The substitutional-interstitial Ni-O pair (Ni on the Ru site) in Ru (ruthenium) (P63/mmc, no. 194) (96-atom host supercell, defects separated by 1.79 Å, no host atom adjacent to both, 3 ruthenium atoms next to the oxygen) was studied in r²SCAN, where its nearest O–Ru separation equals 1.91 Å.